B2GP-PLYP-D3(BJ)//ωB97X-D3(BJ) predicts that the reaction ReF6(g) → ReF5(g) + F(g) (remark: not checked against measurements) has a BDE(0 K) of 3.97 eV. r2SCAN gives the asymmetric Σ75 CSL boundary (3 -4 0)/(2 -11 10) (52.2°) with C solute atoms in BCC Mo (lowest-lying configuration found, 5.37 solute atoms nm⁻²) (remark: not checked against measurements) a mean segregation energy per solute atom from the most favorable site in bulk Mo, negative if bound of -2.04 eV. PBE0-D3(BJ)//ωB97X-D3(BJ) predicts that electron-impact ion-pair formation from gas-phase Sn(NCO)4 yielding Sn(NCO)3⁺ and NCO⁻ (remark: not checked against measurements) has a thermochemical threshold Eth(0 K) of 8.65 eV. r2SCAN predicts that Si on Hf's site in HfSiO4 (I41/amd) (charge 0, atom: Si with 5 O at 1.77 to 1.89 Å and 1 Si at 2.57 Å, part of the defect) has a ground-state partial charge on silicon from Bader analysis of 3.19 e and a Si Bader charge variation ΔQ with respect to the perfect lattice of 0.00 e. HSE06 gives the hydrogen interstitial in cubic ZnSe (lowest formation energy configuration for each q) (remark: not checked against measurements) a lowest principal value of the force dipole tensor at defect charge q = -1, Fermi level at the top of the valence band (positive when it dilates the crystal) of 0.2 eV, a median eigenvalue of Pij for q = -1 and EF = Ev (positive = lattice expansion) of 1.9 eV and a largest principal value of the elastic dipole tensor in charge state -1 with the Fermi level at the VBM (positive for lattice expansion) of 2.6 eV. harmonic transition-state theory on optB88-vdW//rev-vdW-DF2 predicts that the step from cyclo[C(CHCH)CHCHCHCHCH]* and O* (initial state) to cyclo[C(CHCH)CCHCHCHCH]* and OH* (final state) on the Ru(10-15) facet (remark: the same calculation in rev-vdW-DF2 missed its lab check on barriers) has a lg(kf/s⁻¹) at 200 °C, site-normalised, unit coverages of -3.6, a lg(kf/s⁻¹) at 300 °C, site-normalised, unit coverages of -0.6, a lg(kf/s⁻¹) at 400 °C, site-normalised, unit coverages of 1.5 and a log10 of the site-normalized backward rate constant in s⁻¹ at unit coverages, 300 °C of 1.8. r2SCAN-D4//ωB97X-D3(BJ) predicts that the gas-phase dissociation AsH(vinyl) → As(vinyl) + H (remark: not checked against measurements) has a BDE(0 K) of 2.90 eV. r2SCAN-D4//ωB97X-D3(BJ) predicts that dissociative electron attachment to gas-phase GeH(NH2) producing GeH⁻ and NH2 (remark: not checked against measurements) has a thermochemical threshold Eth(0 K) of 2.31 eV. r2SCAN+rVV10 predicts that a short-circuited Rh(111)/wurtzite Al0.67Sc0.33N(0001)/Rh(111) capacitor (8 cation planes thick, ordered alloy with zigzag chains of the rarer cation, fcc Rh strained to fit the film, abrupt single-domain model, at the interface that the polarization points toward) (remark: not checked against measurements) has a N_contacts/A for Al(film)–Rh(electrode) of 15.7 per nm², a d_min(Al_film–Rh_electrode) of 2.52 Å, an average Al(film)–Rh(electrode) bond length of 2.75 Å, a N_contacts/A for Sc(film)–Rh(electrode) of 14.5 per nm², a d_min(Sc_film–Rh_electrode) of 2.63 Å and an average Sc(film)–Rh(electrode) bond length of 3.10 Å. rev-vdW-DF2 predicts that the band of the bend of CH bonded to three C (mixed with the motion of the slab's own bonds; 8 modes per cell) at the reacting site before the step C-H* + SiMe3(NMe2) → C-SiMe3* + HNMe2 on H-passivated diamond(111) with a single H on each top-layer C (in-plane cell area of 0.9 nm²) (remark: not checked against measurements) has an IIR per cell (E ⊥ surface) of 0.0 km/mol. rev-vdW-DF2 gives WO2(C2H5)Cl adsorbed on W(110) (remark: this method missed its lab check; some starts fell apart, so it may be short-lived) a formation energy E_f with respect to solid tungsten and gaseous CH4, HCl, H2O and H2 of -2.65 eV. RPBE on rescaled PBEsol geometries predicts that a freestanding nanowire (growth direction [100], diameter 1.48 nm) of Pt (Fm-3m, no. 225) (45 atoms in one repeat length) (remark: not checked against measurements) has an energy per atom relative to the bulk crystal at 0 K of 0.457 eV/atom and a (E − E_bulk)/A at 0 K (A the nominal surface area) of 1.74 J/m^2. ωB97M-V//r2SCAN+rVV10 with a CCSD(T) cluster correction gives the reaction H2(g) + Cl* → H* + HCl(g) (exchange with a surface group; the two bonds swap partners) at a surface Si atom on chlorine-covered silicon (001)-2×1 surface with its in-plane lattice parameter changed by +3.0% (A = 2.51 nm² per surface cell) (remark: not checked against measurements) an activation barrier from the adsorbed state of 2.04 eV, an ETS − E(separated reactants) of 2.00 eV and a reverse activation barrier measured from the adsorbed final state of 1.43 eV. HSE06 on r2SCAN geometries gives an O atom (bonded to 1 In, 1 Ga and 1 Zn; 2.67 Å from the defect) at interstitial H (charge +1; as a hydroxyl; nearest metals Zn at 2.5 Å, Zn at 2.6 Å, In at 2.7 Å, Zn at 2.9 Å and Zn at 3.0 Å) in melt-quenched amorphous InGaZnO4 (quench rate 3 K/ps) (remark: such values missed their lab check; a learned potential made the glass) a ¹⁷O quadrupole coupling constant (C_Q) of 5.40 MHz. r2SCAN gives an O atom (bonded to 2 Ga and 1 Zn at 1.84 to 2.02 Å) in non-crystalline In–Ga–Zn oxide with [In]:[Ga]:[Zn] = 1:4:1 (defect-free quenched configuration #1) (remark: such values missed their lab check; a learned potential made the glass) a ¹⁷O quadrupole coupling constant (C_Q) of 4.79 MHz and an EFG tensor asymmetry of 0.69. ωB97M-V/SMD//B3LYP-D4 with no outer waters gives [Ni(C3H2O4)2(H2O)2]²⁻(aq) (octahedral, triplet, ligand bound by 4 carboxyl O; ligand, in any protonation state: malonate) a Wiberg bond order of the Ni–O(carboxyl) bond of 0.19 and a Wiberg bond index for Ni–O(aqua) of 0.13. ωB97M-V//ωB97X-D3(BJ) predicts that gaseous SnF3(NH2) (name: amidotrifluorotin) has a N(2p) character of the hole left by vertical ionisation of 87 %, a F(2p) character of the hole left by vertical ionisation of 5 % and a r_rms (ionized orbital, vertical ionization) of 1.2 Å. harmonic transition-state theory on optB88-vdW//rev-vdW-DF2 gives CH3CH2CHCH2(a) → CH3CHCHCH2(a) + H(a) on the Ir(211) facet (remark: the same calculation in rev-vdW-DF2 missed its lab check on barriers) a log10 of the forward rate constant in s⁻¹ at 200 °C of 10.8, a log10 of the forward rate constant in s⁻¹ at 300 °C of 11.1, a log10 of the forward rate constant in s⁻¹ at 400 °C of 11.4, a log10 of the site-normalized backward rate constant in s⁻¹ at unit coverages, 300 °C of 3.7 and a log10 of the reaction probability per gas-surface collision at 300 °C of 0.0. PBEsol gives Si randomly substituted for Mo in Mo2N (I41/amd, no. 141) (12.0 defects per 100 lattice sites, i.e. 18% of the Mo sublattice) (remark: the perfect host distorts too; even the perfect host changes shape in PBEsol, so it may not keep this structure; a cell changed shape, which a film might not allow) a N(EF) of 0.50 states/(eV atom). DD-PBE0 gives interstitial O in amorphous Ga2O3 (at a site where it rests at charge 0 as a peroxide ion, with O bonded to Ga at 2.07 Å, Ga at 2.08 Å, and O bonded to Ga at 1.92 Å, Ga at 1.96 Å) (remark: a learned potential made the glass; not checked against measurements, and a related check on crystals missed; a single hole may be bound too weakly; one site in one model) an effective U of the defect of -0.67 eV. CCSD(T)//PBE0-D3(BJ) gives the gas-phase reaction Al(Me-amd)I2 → Al(CH3)I2 + CH3NCNCH3 (Me-amd: N,N'-dimethylacetamidinate) (remark: not checked against measurements) a ΔHr(T = 298 K) of 286.0 kJ mol⁻¹. r2SCAN gives Ga-doped wurtzite Al0.67Sc0.33N with Ga on 16.7% of cation sites ((0001) film, in-plane biaxial strain -3%, a single quasi-random Al24Sc16Ga8N48 configuration) (remark: not checked against measurements) a static dielectric constant in the c-plane, strain-clamped of 9.48 and an ε33^S (static) of 11.32. r2SCAN+rVV10 gives HfCl4 adsorbed on a full inhibitor layer of bis(dimethylamino)dimethylsilane (bound by SiMe2(NMe2)2 → SiC4H12N* + C2H6N*; 1.1 per nm²) on clean TiN(100) (A = 1.78 nm² per cell) (remark: its electronic state is in doubt) a nearest-neighbor distance from the molecule's Cl to surface Ti of 2.53 Å, a nearest-neighbor distance from the molecule's Hf to surface N of 2.20 Å, a closest Hf···N contact, Hf of the molecule to N of an inhibitor of 2.17 Å, a vertical distance of the precursor's Hf above the undisturbed layer's highest heavy atom of -0.6 Å and a Bader charge of the adsorbate of -0.43 e. optB88-vdW//r2SCAN+rVV10 predicts that the reaction OH* + benzotriazole → C6H4N3* + H2O on amorphous HfO2 surface bearing 6.7 OH groups per nm² (A = 1.19 nm² per cell) (remark: not checked against measurements; one patch of a glass that a learned potential made) has a reaction energy including product desorption, relative to the separated reactants, with the surface annealed of -0.27 eV.